## Si(110), with one H on each top Si atom versus amorphous SiO2 with 4.1 OH per nm², initial uptake of PCl3 with no inhibitor, gas-phase precursor at a pressure of 10 Pa
transition-state theory on rev-vdW-DF2//r2SCAN+rVV10 (no better than guessing on published processes) results
remark: this method missed its lab check on sticking probabilities; first steps on ideal surfaces, not a film's selectivity; one patch of a glass that a learned potential made; the slab has a lower form; this approach missed its lab check on selectivity
log10 of the uptake rate on H-terminated Si(110) over that on SiO2 (400 °C): -5.0
log10 of the uptake rate on H-terminated Si(110) over that on SiO2 (500 °C): -4.3
log10 of the uptake rate on H-terminated Si(110) over that on SiO2 (600 °C): -3.7